{"formula": "interstitial H near the interface of amorphous SiO2 on β-Ga2O3(010)", "case": "1.6 Å into the amorphous SiO2 from interface 2, bonded to 1 O at charge +1, bonded to 1 Ga at charge -1", "xc": "HSE06", "remark": "one site in one model; one charge is only metastable; the H stays a proton, with its electrons on the stack's own atoms; this method missed its lab check; includes rebonding", "vertical level above valence band of β-Ga2O3 (charge 0 to +1) [eV]": 2.47, "relaxation energy after the vertical transition (charge 0 to +1) [eV]": 1.94, "mass-weighted displacement ΔQ between the charge states (+1/0) [amu^½ Å]": 6.0}
{"formula": "O_i near a-Al2O3 on β-Ga2O3(-201)", "case": "0.7 Å into the β-Ga2O3 from interface 1, bonded to 3 Ga at charge +1, bonded to 3 Ga at charge -2", "xc": "HSE06", "remark": "one site in one model; the defect moves or rebonds away from this site; this method missed its lab check", "vertical level above valence band of β-Ga2O3 (charge +1 to 0) [eV]": 3.12, "relaxation energy after the vertical transition (charge +1 to 0) [eV]": 1.78, "mass-weighted displacement ΔQ between the charge states (+1/0) [amu^½ Å]": 3.0}